3C-SiC, substitutional potassium impurity at the carbon site, charge +3, no free-carrier scattering
functional: HSE06 (partly with r2SCAN force constants) + T-matrix and Boltzmann transport
remark: the same calculation in r2SCAN missed its lab check on dopants that give free carriers; the defect's scattering is probably a little low; may not be converged in the phonon mesh; rough, as it's largely extrapolated to long waves; from a small supercell, whose images affect the defect strongly
κ_lat(300 K) at a defect concentration of 1×10²¹ cm⁻³: 71.5 W/mK